Computed values

At the TPSSh level, TiAg₂BeS₄ (I4̄2m, #121) (uniaxial strain ε = -3% along [100]) shows a calculated direct band gap of 1.899 eV, an elastic strain energy of 2.019 meV per atom and a σ (uniaxial, tension positive) of -0.955 GPa.

According to r²SCAN+SOC, NiFe₂W (P4/mmm, #123) (pressure: 7.5 GPa) has a net magnetization of 0.50 Bohr magnetons per atom.

According to PET-OMat-S (machine-learned potential), GaSc₃O (Pm3̄m, #221) has a cell volume per atom of 16.6 Å³/atom.

At the PBEsol+DMFT level, AlRh₂Ta (I4/mmm, #139) shows a highest long-lived on-site d-electron moment in the paramagnetic (PM) phase of 0.054 μB, a largest instantaneous d-shell magnetic moment of 1.213 μB and a quasiparticle mass enhancement of 1.054.

According to PET-OMat-S+D3(BJ) (machine-learned potential), AlIn₃S₆ (Cm, #8) (pressure: 2 GPa) has a cell volume per atom of 21.1 Å³/atom.

According to PET-OMAD-S+D3(BJ) (machine-learned potential), Al₃NP₂ (C222, #21) has a lowest optical-branch frequency at the BZ center (negative for an imaginary mode) of 118.0 1/cm, an isotropic average of the lattice thermal conductivity tensor at 300 K of 34.88 W m⁻¹ K⁻¹ and an orientation-averaged phonon thermal conductivity at 300 K for isotopically pure material of 34.89 W m⁻¹ K⁻¹.

At the MACE-MPA-0 (machine-learned potential) level, Au₄SrBa (Immm, #71) shows an enthalpy of formation of -0.73 eV/atom.

At the BEEF-vdW level, TiZr₂HfN₄ (Pmmm, #47) shows a cell volume per atom of 11.5 Å³/atom.

According to optB86b-vdW, Sn₂K₂PSb (P3m1, #156) (remark: doubtful: the gap is so narrow that the bands may be inverted) has an orientationally averaged effective hole mass (harmonic average) of 0.207 m0.

According to DFT-LDA, GaAl4P2As3 (R3m) has an orientationally averaged effective hole mass (harmonic average) of 0.222 m0.

According to TM, zinc silicon phosphide (Cm, #8) (remark: doubtful: the cell isn't fully relaxed) has a cell volume per atom of 18.7 Å³/atom.

At the GGA-PBEsol level, SiN2 (Pa-3) shows an enthalpy of formation of -0.73 eV/atom.

At the GFN1-xTB (tight binding) level, GeSi₉ (Imm2, #44) shows a cell volume per atom of 22.2 Å³/atom.

According to OFR2, RbCO₃ (R3̄c, #167) (-2.4% biaxial strain parallel to (112̄0)) (remark: doubtful: the average over energy may be far from the value at the Fermi level itself, and can even change the other way) has a mean density of states in a window of roughly ±0.2 eV centred on E_F of 1.101 states/eV per atom.

According to BEEF-vdW, Al₂CuNi (P4/mmm, #123) has a bulk modulus B of 137 GPa.

At the optPBE-vdW level, Sc2Co3Ga (R-3m) (at 10 GPa) shows a mean density of states in a window of roughly ±0.2 eV centred on E_F of 1.110 states/eV per atom.